HSE06 predicts that cubic K3Y2V3O12 (Ia-3d) has a calculated least direct gap of 5.09 eV.